a search for hops corrected in HSE06 (with a learned potential, which alone relaxed some or all structures) predicts that cubic Lu2O3 (remark: here with no correction for the supercell's size) has a HSE06 migration energy for vacancy-mediated O diffusion along the most favorable pathway of 1.05 eV.
a search for hops corrected in HSE06 (with a learned potential, which alone relaxed some or all structures) gives orthorhombic NaO3Ta in Pnma (ion: O, by: vacancy, directions: 1) (remark: here with no correction for the supercell's size) a HSE06 migration energy for vacancy-mediated O diffusion along the most favorable pathway of 0.51 eV.
a search for hops corrected in HSE06 (with a learned potential, which alone relaxed some or all structures) gives BiO6RhTe in P-31c (ion: O, by: vacancy, directions: 1) (remark: here with no correction for the supercell's size) a HSE06 migration energy for vacancy-mediated O diffusion along the most favorable pathway of 1.87 eV.
a search for hops corrected in HSE06 (with a learned potential, which alone relaxed some or all structures) predicts that Gd3LuTi4O14 in R-3m (ion: O, by: vacancy, directions: 1) (remark: here with no correction for the supercell's size) has a HSE06 migration energy for vacancy-mediated O diffusion along the most favorable pathway of 0.21 eV.
a search for hops corrected in HSE06 (with a learned potential, which alone relaxed some or all structures) gives orthorhombic CaGeO3 perovskite (ion: O, by: vacancy, directions: 1) (remark: here with no correction for the supercell's size) a HSE06 migration energy for vacancy-mediated O diffusion along the most favorable pathway of 0.29 eV.
HSE06 (on a learned potential's structures, which DFT didn't relax again where its forces were small, with any size correction from that potential's own relaxations, and in HSE06's lattice) predicts that CaLa2Co2ThO8 in P4/mmm (ion: O, by: vacancy, directions: 1) has a HSE06 migration energy for vacancy-mediated O diffusion along the most favorable pathway of 0.30 eV.
HSE06 (on a learned potential's structures, which DFT didn't relax again where its forces were small, with any size correction from that potential's own relaxations, and in HSE06's lattice) predicts that Al3La3O12Sc2 in Ia-3d (ion: O, by: vacancy, directions: 1) (remark: here with no correction for the supercell's size) has a HSE06 migration energy for vacancy-mediated O diffusion along the most favorable pathway of 1.24 eV.
HSE06 (on a learned potential's structures, which DFT didn't relax again where its forces were small, with any size correction from that potential's own relaxations, and in HSE06's lattice) predicts that Lu2O5Ti in Pnma (ion: O, by: vacancy, directions: 1) (remark: here with no correction for the supercell's size) has a HSE06 migration energy for vacancy-mediated O diffusion along the most favorable pathway of 0.25 eV.
a search for hops corrected in HSE06 (with a learned potential, which alone relaxed some or all structures) predicts that scheelite-type GeO4Zr (ion: O, by: vacancy, directions: 1) has a HSE06 migration energy for vacancy-mediated O diffusion along the most favorable pathway of 1.35 eV.
HSE06 (on a learned potential's structures, which DFT didn't relax again where its forces were small, with any size correction from that potential's own relaxations, and in HSE06's lattice) predicts that ferroelectric LiO3Ta (ion: O, by: vacancy, directions: 1) (remark: here with no correction for the supercell's size) has a HSE06 migration energy for vacancy-mediated O diffusion along the most favorable pathway of 0.92 eV.
HSE06 (on a learned potential's structures, which DFT didn't relax again where its forces were small, with any size correction from that potential's own relaxations, and in HSE06's lattice) predicts that wulfenite (MoO4Pb) in I4_1/a (ion: O, by: vacancy, directions: 1) (remark: here with no correction for the supercell's size) has a HSE06 migration energy for vacancy-mediated O diffusion along the most favorable pathway of 0.65 eV.
a search for hops corrected in HSE06 (with a learned potential, which alone relaxed some or all structures) predicts that NbO10ScTi2Zn2 in Pbcm (ion: O, by: vacancy, directions: 1) (remark: here with no correction for the supercell's size) has a HSE06 migration energy for vacancy-mediated O diffusion along the most favorable pathway of 0.29 eV.
HSE06 (on a learned potential's structures, which DFT didn't relax again where its forces were small, with any size correction from that potential's own relaxations, and in HSE06's lattice) gives BaLaLiO6W in Pc (ion: O, by: vacancy, directions: 1) a HSE06 migration energy for vacancy-mediated O diffusion along the most favorable pathway of 1.29 eV.
a search for hops corrected in HSE06 (with a learned potential, which alone relaxed some or all structures) gives CuMg4O5 in C2/m (ion: O, by: vacancy, directions: 1) a HSE06 migration energy for vacancy-mediated O diffusion along the most favorable pathway of 2.44 eV.
a search for hops corrected in HSE06 (with a learned potential, which alone relaxed some or all structures) gives O6Pt2Th in P-31m (ion: O, by: vacancy, directions: 1) (remark: here with no correction for the supercell's size) a HSE06 migration energy for vacancy-mediated O diffusion along the most favorable pathway of 1.60 eV.
a search for hops corrected in HSE06 (with a learned potential, which alone relaxed some or all structures) predicts that OPb in Ibam (ion: O, by: vacancy, directions: 1) (remark: here with no correction for the supercell's size) has a HSE06 migration energy for vacancy-mediated O diffusion along the most favorable pathway of 0.16 eV.
a search for hops corrected in HSE06 (with a learned potential, which alone relaxed some or all structures) gives perovskite CeO3Sr (ion: O, by: vacancy, directions: 1) a HSE06 migration energy for vacancy-mediated O diffusion along the most favorable pathway of 0.33 eV.
a search for hops corrected in HSE06 (with a learned potential, which alone relaxed some or all structures) predicts that pyrochlore Ca2O7Sb2 (ion: O, by: vacancy, directions: 1) (remark: here with no correction for the supercell's size) has a HSE06 migration energy for vacancy-mediated O diffusion along the most favorable pathway of 4.41 eV.
a search for hops corrected in HSE06 (with a learned potential, which alone relaxed some or all structures) predicts that bixbyite-type Al2O3 (ion: O, by: vacancy, directions: 1) has a HSE06 migration energy for vacancy-mediated O diffusion along the most favorable pathway of 0.64 eV.
a search for hops corrected in HSE06 (with a learned potential, which alone relaxed some or all structures) predicts that CoNi3O4 in Pm-3m (ion: O, by: vacancy, directions: 1) (remark: here with no correction for the supercell's size) has a HSE06 migration energy for vacancy-mediated O diffusion along the most favorable pathway of 2.24 eV.
HSE06 (on a learned potential's structures, which DFT didn't relax again where its forces were small, with any size correction from that potential's own relaxations, and in HSE06's lattice) gives BiCrO3 in Pnma (remark: here with no correction for the supercell's size) a HSE06 migration energy for vacancy-mediated O diffusion along the most favorable pathway of 0.70 eV.
a search for hops corrected in HSE06 (with a learned potential, which alone relaxed some or all structures) predicts that Ni9O10Zn in P-1 (remark: here with no correction for the supercell's size) has a HSE06 migration energy for vacancy-mediated O diffusion along the most favorable pathway of 2.27 eV.
a search for hops corrected in HSE06 (with a learned potential, which alone relaxed some or all structures) gives Li4MoO5 in P-1 (ion: O, by: vacancy, directions: 1) (remark: here with no correction for the supercell's size) a HSE06 migration energy for vacancy-mediated O diffusion along the most favorable pathway of 1.92 eV.
a search for hops corrected in HSE06 (with a learned potential, which alone relaxed some or all structures) predicts that BiO2 in C2/c (ion: O, by: vacancy, directions: 1) (remark: here with no correction for the supercell's size) has a HSE06 migration energy for vacancy-mediated O diffusion along the most favorable pathway of 0.48 eV.